{"compound": "clean (0001) surface of ruthenium", "system": "surface Ru atom (bonded to 9 Ru, and to 2 C of the adsorbate; 0.1 Å above the adsorbate-free surface's top heavy atom; one of 2 alike) beside intact adsorbed HfCp2Me2, coverage 0.99 per nm²", "method": "r²SCAN ΔSCF on r²SCAN+rVV10 geometries", "remark": "its lab check passed, but had no case like this; at best metastable, as a reacted form is lower", "Ru 3d5/2 core-level binding energy (CLBE, Fermi-level reference, aligned to one measured peak) [eV]": 279.64, "ruthenium 3d5/2 core-electron binding energy shift (ΔCEBE) from the same level in the substrate [eV]": -0.35, "Ru 3d5/2 XPS shift due to initial-state effects, measured from the substrate's own peak [eV]": -0.36, "final-state component of the Ru 3d5/2 CLS (referenced to the substrate line) [eV]": 0.01}